Compound & Symmetry & Theory & Remark & Bulk modulus B$_{0}$ [GPa] \\
\hline
BaGd2O3 & P-3m1 & MACE-MPA-0 (machine-learned potential) & not the ground state & 86 \\